Calculated properties

Q: What does LAK on r²SCAN geometries give for an O atom (bonded to 3 In and 1 Zn; 3.28 Å from the defect) at an O vacancy holding one H (charge +1; as H on metal; the missing O was bonded to 1 Ga and 3 Zn; nearest metals Zn at 1.8 Å, Zn at 1.9 Å, Zn at 2.6 Å, Ga at 3.0 Å and In at 3.4 Å) in non-crystalline InGaZnO₄ (remark: such values missed their lab check; a learned potential made the glass)?
A: The oxygen-17 quadrupolar coupling C_Q is -2.99 MHz.